RPBE ΔSCF on r2SCAN+rVV10 geometries run on Ru(0001) with a quarter monolayer of atomic oxygen adsorbed at hcp hollows in a (2×2) arrangement, surface Ru atom (bonded to 9 Ru, and to Cl of the adsorbate; 1.2 Å below the adsorbate-free surface's top heavy atom; one of 4 alike) beside reacted WCl6 (split into Cl4W (on O and Ru) and 2 × Cl (on Ru)), coverage 0.99 per nm² (remark: its lab check passed, but had no case like this; other products may be lower) finished: Ru 3d5/2 binding energy (referenced to the Fermi level, calibrated to one measured line) = 279.60 eV, ΔEB(Ru 3d5/2) relative to the substrate line = -0.39 eV